First-principles data

MoP (molybdenum monophosphide) [P$\bar{6}$m2, No. 187], Ga dissolved, chemical potentials bounded by the elemental phases or spontaneous vacancy formation, competing compounds not considered; RPBE on r2SCAN geometries (remark: the same calculation in r2SCAN missed its lab check); Mo-rich equilibrium activation enthalpy of diffusion via V_P, with its most stable site as the zero of energy: 3.36 eV; equilibrium activation energy Q for diffusion via P vacancies in the P-rich limit, measured from its lowest-energy site: 4.61 eV